1. CuNb2 (P6_3/mmc): LDA density of states within about 0.2 eV of the Fermi energy 0.919 states/eV per atom
2. LaYSbBi (R3m), -2% uniaxial strain along [11-20]: GGA-PBEsol calculated bandgap 0.0 eV
3. Ni3Pt4 (R3), ferromagnetic order: HSE12s (remark: doubtful) volume per atom 14 Å³ per atom
4. Al2CoCuRu2Ti2 (I-4): r2SCAN+rVV10 density of states within about 0.4 eV of the Fermi energy 0.418 states/eV per atom, total energy minus that of the P-4m2 configuration in which 100% of pairs are unlike -12.01 meV atom⁻¹
5. Be2Hg2MgTe5 (I-4m2): GGA-PBEsol m_e* 0.09 mₑ
6. Br5IK2Mo (I4mm): PBEsol+DMFT largest lasting magnetic moment of any d shell in the paramagnetic regime 1.928 μ_B, largest equal-time local magnetic moment of any d shell 2.370 μ_B, quasiparticle mass renormalisation 3.318
7. LiOsCl6 (R-3): LDA maximum site-projected spin moment 1.741 μ_B
8. BeS2Se2Zn3 (R3m): r²SCAN volume per atom 20 Å³ per atom
9. N8Si3Sn3 (C2), uniaxial [001] strain of +1.5%, laterally clamped: HSE ⟨d_NN⟩ 1.802 Å, shortest Si nearest-neighbour distance 1.709 Å, largest Si–ligand distance in the first coordination shell 1.809 Å
10. yttrium oxytelluride (Y2O2Te) (I4/mmm), (110) in-plane biaxial strain of +1%: r²SCAN (remark: doubtful) m_e* 1.67 mₑ
11. C5OTi6 (C2/m): mBEEF density of states within about 0.4 eV of the Fermi energy 0.261 states/eV per atom
12. O4Rb3Tc (I-42m), -1% [100] uniaxial strain: r²SCAN strain energy per atom 0.344 meV atom⁻¹, uniaxial tensile stress (negative in compression) -0.499 GPa
13. MoPdVW (P4mm), ordered P4mm structure with 29% unlike-atom pairs: HSE (remark: doubtful: it includes the strain energy of another functional's geometry) energy relative to the I4mm ordering -26.90 meV atom⁻¹
14. O6Sc3V (R3): MS-B86bl spectral reflectance at 589 nm 17.04 %, index of refraction at 589 nm 2.406, optical extinction coefficient at a wavelength of 589 nm 0.024, index of refraction at 193 nm 2.560, optical extinction coefficient at a wavelength of 193 nm 1.264
15. Ba2OTe (P4/nmm), -3% biaxial strain in the (001) plane, other dimensions held: HSE energy at which optical absorption first reaches 10 per micrometre 3.692 eV, spectral reflectance at 589 nm 15.84 %, index of refraction at 589 nm 2.322, optical extinction coefficient at a wavelength of 589 nm 0.000, index of refraction at 193 nm 2.087, optical extinction coefficient at a wavelength of 193 nm 1.512
16. Co5Al6 (Immm), -0.8% uniaxial strain along [100]: r2SCAN+rVV10 density of states within about 0.4 eV of the Fermi energy 0.398 states/eV per atom